At the HISS level, a Ga dangling bond (backed by three N) with Mg in place of the Ga near the interface of SiO2 on the polar faces of GaN (0.6 Å into the GaN from interface 1, the Ga face, (0001), of GaN against SiO2) (remark: one site in one model; a hybrid's energy for a metal is a doubtful reference; not checked against measurements) shows a passivation reaction energy (negative if exothermic) exchanging atoms with hcp Mg and α-Ga (Fermi level at mid-gap of GaN) of -0.69 eV.